A (011)-oriented surface of Cu₃YS₃ (No. 62) was studied in r2SCAN, where its IP equals 5.12 eV.

Within r2SCAN, a (131)-oriented surface of Hf₃Y₂N₆ (No. 12) is found to have an IP of 3.83 eV.

Within r2SCAN+rVV10, a (0001)-oriented surface of RhTlS₂ (No. 166) is found to have an IP of 3.35 eV.

Within r2SCAN, a (100)-oriented surface of zirconium(IV) silicate (No. 141) is found to have an IP of 7.73 eV.

The (010) surface of BiGaO3 (Pcca) was studied in r2SCAN, where its IP equals 4.89 eV.

Within r2SCAN, a (110)-oriented surface of TaIn₃Te₄ (No. 217) is found to have an IP of 5.03 eV.

Within r2SCAN, a (010)-oriented surface of Zr₃TeO₈ (No. 29) is found to have an IP of 6.20 eV.

A (0001)-oriented surface of corundum-type Nb₂Mg₄O₉ was studied in r2SCAN, where its IP equals 5.70 eV.

Within r2SCAN, a (101̄0)-oriented surface of Ni₂K₂Si₂O₇ (No. 162) is found to have an IP of 3.45 eV.

Within r2SCAN+rVV10, a (0001)-oriented surface of Sc₂GeSe₄ (No. 166) is found to have an IP of 6.18 eV.

A (511)-oriented surface of ZnAg₂Ba₂O₂Se₂ (No. 64) was studied in r2SCAN, where its IP equals 3.83 eV.

Within r2SCAN+rVV10, a (100)-oriented surface of Nb₄Sn₃PbO₁₂F₄ (No. 2) is found to have an IP of 6.62 eV.